DFT results

AuAgSn2In2 (space group P-6m2) by GGA-PBEsol => V/N 23.4 Å³/atom
CsYSn2O6 (space group P4/mmm) by PET-OMat-S (machine-learned potential) => V/N 14.1 Å³/atom